Computed values

[r2SCAN] Nb20Bi4O13 [P4/mmm], (001) surface: surface energy = 0.5 J/m²
[r2SCAN] PbPtTi [F-43m], (111) surface: surface energy = 1.4 J/m²